DFT results

When a Ge dangling bond (backed by two Si and one Ge) with Sb in place of the Ge near the interface of SiO2 on relaxed Si0.5Ge0.5(001) (0.9 Å into the Si0.5Ge0.5 from interface 1) is calculated with HSE (remark: one site in one model; shallow levels aren't counted), the stable charge state across the Si0.5Ge0.5 band gap is 0.00 e.